| Crystal | Symmetry | System | Theory | Result | measured |
|---|---|---|---|---|---|
| ZrSiC2 | P3m1 | neutral Zr vacancy (site 1 of 4), 48-atom cell, from the pure elements | DFT-PBEsol | defect formation energy 7.55 eV | - |
| (110) Cs2NaScH6 surface | Fm-3m | 12.5 Å thick film | DFT-HSE06 | electron affinity χ 1.66 eV | - |
| TaWCr2 | P4/mmm | - | DFT-HSE06 | elastic stiffness coefficient c33 511.1 GPa; elastic stiffness coefficient c44 73.06 GPa; νH 0.329 | - |
| MnGaGe | P4/nmm | - | DFT (LDA) | density of states N(E) averaged over approximately EF ± 0.4 eV 0.581 states/eV per atom; spin polarization near EF 1.72 %; maximum spin magnetic moment on a single atom 2.766 Bohr magnetons | ordered moment = 1.66 μB (Cu2Sb type, for Mn, M(I) site) |
| AuCu3In | C2/c | Pb substituting for In, 1 in 6 | DFT-PBEsol | substitution energy E_sub 0.98 eV | - |
| Sc7In | Fm-3m | neutral scandium vacancy (next to 12 Sc), Sc-rich environment, 32 atoms per supercell | PET-OMat-S (machine-learned potential) | defect formation energy 1.76 eV | - |
| (110) Ta5Mo3 surface | P4/mmm | 9.1 Å thick film | DFT-PBEsol | surface energy γ 2.84 J/m² | - |
| Zr3Pt2AuAl3 | P-62m | (10-10) surface, 5.9 Å film | DFT-PBEsol | surface energy γ 2.17 J/m² | - |
| Cu2SnCl6 | R-3 | - | rVV10 | B0 21 GPa | - |
| Cd5Hg3Te8 | P-4 | - | DFT-PBEsol | calculated E_gap (HOMO-LUMO) 0.084 eV | - |
| CuInHf2O6 | R3 | neutral indium vacancy, 40-atom supercell, elemental reference states | PET-OMat-S+D3(BJ) (machine-learned potential) | defect formation energy 3.33 eV | - |
| NbW8 | I4/mmm | - | DFT-r2SCAN | ΔEf -0.03 eV/atom | - |